beta-Sn (I41/amd) (+1.5% uniaxial strain along [110]) was studied in HSE06, where its DOS within ~0.2 eV of EF equals 0.422 states/eV per atom and its average electron speed at the Fermi level equals 14.18 10⁵ m/s.
Within r2SCAN, CuS2 (Pnnm) is found to have a DOS within ~0.2 eV of EF of 0.423 states/eV per atom, an intraband plasma frequency ωp (isotropic average) of 4.961 eV and an orientationally averaged ρλ figure of merit of 12.32 10⁻¹⁶ Ω m².
Within LDA, RuCoAl (Cmcm) (+1.6% biaxial strain in the (001) plane) is found to have a DOS within ~0.2 eV of EF of 1.163 states/eV per atom, a near-EF spin polarization of -31.92 % and a largest local magnetic moment (spin contribution) of 1.533 μB.
Within mBEEF, LaAu (Cmcm) is found to have a DOS within ~0.2 eV of EF of 0.691 states/eV per atom and an average electron speed at the Fermi level of 4.635 10⁵ m/s.
NbNi2Si3 (P-4m2) was studied in HISS, where its DOS within ~0.2 eV of EF equals 0.292 states/eV per atom.
HfGaZn (Imma) (on the lattice of HfGaAl) was studied in WC, where its DOS within ~0.2 eV of EF equals 0.574 states/eV per atom.
Within r2SCAN, Ca2LaSe3 (Immm) is found to have a DOS within ~0.2 eV of EF of 0.350 states/eV per atom.
Sn3PbSi2 (Imm2) was studied in optB88-vdW, where its DOS within ~0.2 eV of EF equals 0.116 states/eV per atom.
Within PBEsol, Hf2In2N (R-3m) (on the lattice of Ti2In2N) is found to have a DOS within ~0.2 eV of EF of 0.363 states/eV per atom.
Within optB88-vdW, VRuCuZn (F-43m) is found to have a DOS within ~0.2 eV of EF of 0.977 states/eV per atom, an average electron speed at the Fermi level of 2.835 10⁵ m/s, a near-EF spin polarization of 18.02 % and a largest local magnetic moment (spin contribution) of 0.696 μB.
Within r²SCAN+D3(BJ)-ATM+SOC, SbSO (I4/mmm) (+2% uniaxial strain along [110], other dimensions held) is found to have a DOS within ~0.2 eV of EF of 0.078 states/eV per atom, an elastic strain energy of 4.468 meV/atom and a uniaxial stress σ (positive in tension) of 4.079 GPa.
Within PBEsol, Cu2SiSe3 (Imm2) is found to have a DOS within ~0.2 eV of EF of 0.105 states/eV per atom, a G_Hill of 30.03 GPa, a Young's modulus (Voigt–Reuss–Hill average) of 79.55 GPa, a Voigt-Reuss-Hill Poisson ratio ν_VRH of 0.325, a longitudinal wave velocity of the polycrystalline aggregate of 4.652 km/s and a polycrystalline transverse sound velocity of 2.371 km/s.
AgIn (Cmcm) was studied in r2SCAN, where its DOS within ~0.2 eV of EF equals 0.308 states/eV per atom, its intraband plasma frequency ωp (isotropic average) equals 7.662 eV and its orientationally averaged ρλ figure of merit equals 10.79 10⁻¹⁶ Ω m².
MgRh2O6 (P-31m) was studied in r²SCAN+SOC, where its DOS within ~0.2 eV of EF equals 0.865 states/eV per atom.
Within LDA, RhAlCu4 (P4/mmm) is found to have a DOS within ~0.2 eV of EF of 0.502 states/eV per atom.
Within r2SCAN, A15 Mo3Ir (at 2.5 GPa) is found to have a DOS within ~0.2 eV of EF of 1.027 states/eV per atom.
Within r2SCAN, W2RuPt (Pmmm) is found to have a DOS within ~0.2 eV of EF of 0.509 states/eV per atom, an average electron speed at the Fermi level of 5.431 10⁵ m/s, an intraband plasma frequency ωp (isotropic average) of 6.116 eV and an orientationally averaged ρλ figure of merit of 9.188 10⁻¹⁶ Ω m².
MoNiCu (P-6m2) was studied in r2SCAN, where its DOS within ~0.2 eV of EF equals 0.374 states/eV per atom and its average electron speed at the Fermi level equals 4.634 10⁵ m/s.
Within WC, CdRu2Al3 (P4/mmm) is found to have a DOS within ~0.2 eV of EF of 0.262 states/eV per atom.
1T-PtSe2 (+0.75% shear strain between [11-20] and [0001]) was studied in r²SCAN+D3(BJ), where its DOS within ~0.2 eV of EF equals 0.140 states/eV per atom, its elastic strain energy equals 0.101 meV/atom and its tangential stress equals 0.204 GPa.
YCo2P2 (I4/mmm) (-0.8% biaxial strain in the (100) plane) was studied in revTPSS, where its DOS within ~0.2 eV of EF equals 0.380 states/eV per atom, its near-EF spin polarization equals 1.00 % and its largest local magnetic moment (spin contribution) equals 0.692 μB.
Within r²SCAN+SOC, WMo8 (I4/mmm) (+3.6% biaxial strain in the (100) plane, other dimensions held) is found to have a DOS within ~0.2 eV of EF of 0.560 states/eV per atom.
Within WC, NbTaCo (Imma) (on the lattice of NbTaV) is found to have a DOS within ~0.2 eV of EF of 1.396 states/eV per atom, a near-EF spin polarization of -2.10 % and a largest local magnetic moment (spin contribution) of 0.375 μB.
BaRuZnGe2 (I-4m2) was studied in PBEsol, where its DOS within ~0.2 eV of EF equals 0.596 states/eV per atom, its G_Hill equals 29.80 GPa, its Young's modulus (Voigt–Reuss–Hill average) equals 77.06 GPa, its elastic tensor component C11 equals 124.5 GPa, its elastic tensor component C12 equals 44.84 GPa and its elastic tensor component C13 equals 48.42 GPa.
Within HSE06, CaSrAgGa (F-43m) is found to have a DOS within ~0.2 eV of EF of 0.591 states/eV per atom and an average electron speed at the Fermi level of 6.525 10⁵ m/s.
Within r2SCAN, Bi2PS (R-3m) (on the lattice of Bi2AsS) is found to have a DOS within ~0.2 eV of EF of 0.493 states/eV per atom and an average electron speed at the Fermi level of 8.274 10⁵ m/s.
Within LDA, HfNb2Mo (P4/mmm) is found to have a DOS within ~0.2 eV of EF of 1.233 states/eV per atom and an average electron speed at the Fermi level of 4.123 10⁵ m/s.
Within r2SCAN, ZrAl2 (P6/mmm) (-4.5% uniaxial strain along [1-100], other dimensions held) is found to have a DOS within ~0.2 eV of EF of 0.332 states/eV per atom, an average electron speed at the Fermi level of 7.123 10⁵ m/s, an elastic strain energy of 28.55 meV/atom and a uniaxial stress σ (positive in tension) of -12.31 GPa.
Within r2SCAN, Rh2CuInB (P4/mmm) is found to have a DOS within ~0.2 eV of EF of 0.244 states/eV per atom, an intraband plasma frequency ωp (isotropic average) of 4.625 eV, an ab-plane unscreened plasma frequency of 3.954 eV, a free-carrier plasma energy in the c direction of 5.736 eV, an orientationally averaged ρλ figure of merit of 15.92 10⁻¹⁶ Ω m² and a basal-plane ρλ of 21.70 10⁻¹⁶ Ω m².
Within HSE06, PdPt2Pb2 (R-3m) is found to have a DOS within ~0.2 eV of EF of 0.344 states/eV per atom, a G_Hill of 13.99 GPa, a Young's modulus (Voigt–Reuss–Hill average) of 40.22 GPa, an elastic tensor component C11 of 121.5 GPa, an elastic tensor component C12 of 110.2 GPa and an elastic tensor component C13 of 94.59 GPa.
TaPd2 (Immm) was studied in PBEsol, where its DOS within ~0.2 eV of EF equals 0.584 states/eV per atom and its average electron speed at the Fermi level equals 5.297 10⁵ m/s.
L12 CrNi3 (Pm-3m) was studied in r2SCAN, where its DOS within ~0.2 eV of EF equals 1.076 states/eV per atom, its average electron speed at the Fermi level equals 2.136 10⁵ m/s, its near-EF spin polarization equals 79.76 % and its largest local magnetic moment (spin contribution) equals 2.667 μB.